Q: What does r2SCAN+rVV10 give for P42/nmc-phase HfO2 whose cation sites are 9.38% Pb and whose O sites are 4.69% vacant, the vacancies compensating the dopant (stress-free, one quasi-random Hf29Pb3O61 cell) (remark: the tetragonal cell is distorted, and is tetragonal only on average)?
A: The effective coordination number of Pb is 6.0, the mean bond length of Pb is 2.438 Å, the effective coordination number of Hf is 6.6, the mean bond length of Hf is 2.133 Å, the effective coordination number of O is 3.4 and the mean bond length of O is 2.141 Å.